Computed values

| crystal | case | theory | remark | result |
|---|---|---|---|---|
| hydroxylated (0001) surface of α-Al2O3 with a bridging OH density of 15.3 nm⁻² | C atom (in a molecule with no bond to the surface; bonded to 2 H and 2 C; one of 2 alike) of intact adsorbed butanal, coverage 0.73 per nm² | PBEsol ΔSCF on r²SCAN+rVV10 geometries | - | binding energy Eb of the carbon 1s level with respect to the vacuum level of the surface without adsorbates (calibrated to one measured line) 289.91 eV |
| (101) surface of α-cristobalite SiO2 with a single-silanol density of 4.9 nm⁻² | C atom (in a molecule with no bond to the surface; bonded to 3 H and Si; one of 3 alike) of intact adsorbed SiMe3(OH), coverage 0.61 per nm² | r²SCAN ΔSCF on r²SCAN+rVV10 geometries | its lab check passed, but had no case like this | binding energy Eb of the carbon 1s level with respect to the vacuum level of the surface without adsorbates (calibrated to one measured line) 289.96 eV |
| hydroxylated m-HfO2(001) slab with 7.6 bridge-bonded OH per nm² of surface | C atom (in C9H17N2Zr; bonded to 3 H and N; one of 3 alike) of the adsorbed product of the step O-H* + ZrCp(NMe2)3 → O-Zr(C5H5)(NMe2)2* + HNMe2, coverage 0.95 per nm² | HSE06 ΔSCF on r²SCAN+rVV10 geometries | its lab check passed, but had no case like this; the product may have lower forms | binding energy Eb of the carbon 1s level with respect to the vacuum level of the surface without adsorbates (calibrated to one measured line) 290.26 eV |
| hydroxylated m-ZrO2(-111) slab with 4.5 bridge-bonded OH per nm² of surface | C atom (bonded to O and Ru; one of 2 alike) of intact adsorbed RuCpEt(CO)2, coverage 0.75 per nm² | PBEsol ΔSCF on r²SCAN+rVV10 geometries | its lab check passed, but had no case like this | binding energy Eb of the carbon 1s level with respect to the vacuum level of the surface without adsorbates (calibrated to one measured line) 292.34 eV |
| (0001) face of beta-Si3N4 bearing 6.0 OH and 6.0 NH species per square nanometre | C atom (in C12H33N4Zr; bonded to 3 H and C; C-C 1.53 Å; one of 3 alike) of reacted Zr(NEtMe)4 (turned into C12H33N4Zr (with H from the slab, on O)), coverage 0.67 per nm² | r²SCAN ΔSCF on r²SCAN+rVV10 geometries | its lab check passed, but had no case like this; the surface is metastable, as it has a lower form; other products may be lower | binding energy Eb of the carbon 1s level with respect to the vacuum level of the surface without adsorbates (calibrated to one measured line) 290.02 eV |
| hydroxylated anatase TiO2(001) surface (4.7 terminal OH/nm²) | C atom (in C7H20NSi, which has no bond to the surface; bonded to 3 H and C; 2.3 Å above the adsorbate-free surface's top heavy atom) of reacted SiMe3(NEt2) (turned into C7H20NSi (with H from the slab, with no bond to the surface)), coverage 0.78 per nm² | HSE06 ΔSCF on r²SCAN+rVV10 geometries | its lab check passed, but had no case like this; the real surface's full reconstruction is left out; other products may be lower | binding energy Eb of the carbon 1s level with respect to the vacuum level of the surface without adsorbates (calibrated to one measured line) 290.80 eV |
| bare Mo(110) | C atom (bonded to N and 3 C; one of 2 alike) of intact adsorbed SiH2(NHtBu)2, coverage 0.65 per nm² | RPBE ΔSCF on r²SCAN+rVV10 geometries | its lab check passed, but had no case like this; at best metastable, as a reacted form is lower | BE(C 1s) relative to the Fermi edge with single-line experimental calibration 286.47 eV |